{"compound": "(0 1 0)-oriented CGe3Pb2SiSn surface", "space_group": "Amm2", "system": "20.7 Å thin film", "method": "PBEsol", "DOS near EF (about ±0.2 eV) [states/eV per atom]": 0.299}
{"compound": "(11-20)-oriented AgCo surface", "space_group": "P-6m2", "system": "9.3 Å thin film", "method": "r²SCAN", "DOS near EF (about ±0.2 eV) [states/eV per atom]": 0.609, "largest atomic spin magnetic moment [μB]": 1.999}
{"compound": "(10-10)-oriented Ni2Pd surface", "space_group": "P-3m1", "system": "11.4 Å thin film", "method": "revPBE", "DOS near EF (about ±0.2 eV) [states/eV per atom]": 1.612, "spin polarisation near the Fermi level [%]": -76.37, "largest atomic spin magnetic moment [μB]": 0.876}
{"compound": "(0 1 0)-oriented AsB2N surface", "space_group": "C2/m", "system": "4.0 Å thin film", "method": "r²SCAN", "DOS near EF (about ±0.2 eV) [states/eV per atom]": 0.210}
{"compound": "(11-20)-oriented Co2Pd surface", "space_group": "P-3m1", "system": "3.8 Å thin film", "method": "LDA", "DOS near EF (about ±0.2 eV) [states/eV per atom]": 1.164, "spin polarisation near the Fermi level [%]": -69.13, "largest atomic spin magnetic moment [μB]": 1.926}
{"compound": "(1 1 0)-oriented W surface", "system": "11.3 Å thin film", "method": "WC", "DOS near EF (about ±0.2 eV) [states/eV per atom]": 0.724}
{"compound": "Li3Mg2", "space_group": "C2/m", "method": "PBE+D3(BJ)", "DOS near EF (about ±0.2 eV) [states/eV per atom]": 0.441}
{"compound": "Al6Co", "system": "film, in (001) orientation,, ~13 Å thick, outermost Al replaced by Ti", "method": "PBE", "DOS near EF (about ±0.2 eV) [states/eV per atom]": 0.607, "spin polarisation near the Fermi level [%]": 7.65, "largest atomic spin magnetic moment [μB]": 0.146}
{"compound": "(1 1 0)-oriented Heusler GeMnNi2 surface", "space_group": "Fm-3m", "system": "6.2 Å thin film", "method": "PBE", "DOS near EF (about ±0.2 eV) [states/eV per atom]": 0.604, "spin polarisation near the Fermi level [%]": -9.01, "largest atomic spin magnetic moment [μB]": 3.679}
{"compound": "(1 0 0)-oriented ZnZr2 surface", "space_group": "I4/mmm", "system": "6.6 Å thin film", "method": "r²SCAN", "DOS near EF (about ±0.2 eV) [states/eV per atom]": 1.387}
{"compound": "(0 1 0)-oriented NbSi4W surface", "space_group": "Cmmm", "system": "12.1 Å thin film", "method": "r2SCAN+rVV10", "DOS near EF (about ±0.2 eV) [states/eV per atom]": 0.376}
{"compound": "ordered Hf0.5Zr0.5Si0.5Ge0.5", "space_group": "Pmn2_1", "method": "PBEsol", "DOS near EF (about ±0.2 eV) [states/eV per atom]": 0.216}
{"compound": "1T-CrTe2", "space_group": "P-3m1", "system": "2D form, 1 monolayer", "method": "r2SCAN+rVV10", "DOS near EF (about ±0.2 eV) [states/eV per atom]": 0.405, "spin polarisation near the Fermi level [%]": 48.74, "largest atomic spin magnetic moment [μB]": 2.931}
{"compound": "(11-20)-oriented CNb2S MAX phase surface", "space_group": "P6_3/mmc", "system": "4.9 Å thin film", "method": "PBEsol", "DOS near EF (about ±0.2 eV) [states/eV per atom]": 0.486}
{"compound": "CrSi", "space_group": "P213", "system": "(001) surface, 6.8 Å film", "method": "r²SCAN", "remark": "doubtful", "DOS near EF (about ±0.2 eV) [states/eV per atom]": 0.802}
{"compound": "(1 1 0)-oriented CoCuRu2 surface", "space_group": "Pmmm", "system": "6.3 Å thin film", "method": "PBEsol", "remark": "doubtful", "DOS near EF (about ±0.2 eV) [states/eV per atom]": 1.438}
{"compound": "(1 0 0)-oriented CHf2Si surface", "space_group": "Pmn2_1", "system": "4.8 Å thin film", "method": "r²SCAN", "DOS near EF (about ±0.2 eV) [states/eV per atom]": 0.717}
{"compound": "(0 0 1)-oriented rocksalt NZr surface", "space_group": "Fm-3m", "system": "9.1 Å thin film", "method": "r²SCAN", "DOS near EF (about ±0.2 eV) [states/eV per atom]": 0.472}
{"compound": "(1 1 0)-oriented B2 AlRh surface", "space_group": "Pm-3m", "system": "6.4 Å thin film", "method": "PBEsol", "DOS near EF (about ±0.2 eV) [states/eV per atom]": 0.481}
{"compound": "(10-10)-oriented Cu5W surface", "space_group": "P6_322", "system": "11.6 Å thin film", "method": "SCAN", "DOS near EF (about ±0.2 eV) [states/eV per atom]": 0.692}
{"compound": "AlBBe", "system": "film, in (110) orientation,, ~9 Å thick, outermost Al replaced by Zn", "method": "PBE", "remark": "doubtful", "DOS near EF (about ±0.2 eV) [states/eV per atom]": 0.245}
{"compound": "(1 0 0)-oriented GePdPtSi surface", "space_group": "Pmn2_1", "system": "5.4 Å thin film", "method": "PBEsol", "DOS near EF (about ±0.2 eV) [states/eV per atom]": 0.484}
{"compound": "ReS3TeW", "space_group": "P2_1/m", "system": "2D form, 1 monolayer", "method": "LDA", "DOS near EF (about ±0.2 eV) [states/eV per atom]": 0.443}
{"compound": "Nb2CN", "space_group": "Imm2", "method": "r²SCAN", "DOS near EF (about ±0.2 eV) [states/eV per atom]": 0.499, "mean Fermi speed [10⁵ m/s]": 3.537}